Computed values

formula	case	theory	remark	core-level Ir 4f7/2 binding energy (from the Fermi level, calibrated to one measured line) [eV]	core-level Ir 4f7/2 binding-energy shift (relative to the substrate's own line) [eV]
(111) surface of iridium with 25% of its fcc hollows occupied by oxygen in a 2×2 superstructure	surface Ir atom (bonded to 9 Ir, and to C of the adsorbate; 1.1 Å below the adsorbate-free surface's top heavy atom) beside intact adsorbed Ru(EtCp)2, coverage 0.98 × 10¹⁴ cm⁻²	RPBE ΔSCF on r2SCAN+rVV10 geometries	its lab check passed, but had no case like this; partly dissociated, with a bond stretched by over 18%	60.49	-0.32